First-principles data

Ag7Al3 (Pmm2), (110) surface, 9.4 Å film by PET-MAD-S 1.6 (machine-learned potential) -> surface energy 0.82 J/m2
(112̄0)-oriented WCo surface (R3̄m, rhombohedral), 6.7 Å film by hybrid DFT (HSE06) (remark: doubtful: it includes the strain energy of another functional's geometry) -> surface energy 3.00 J/m2
Ca2AgIn (Pmma), (001) surface, 10.5 Å film by DFT-PBEsol -> surface energy 0.78 J/m2
(1 0 1)-oriented Sc₃Rh₂Pt surface (P4/mmm, tetragonal), 9.1 Å film by r2SCAN+SOC (remark: doubtful: it includes the strain energy of another functional's geometry) -> surface energy 1.96 J/m2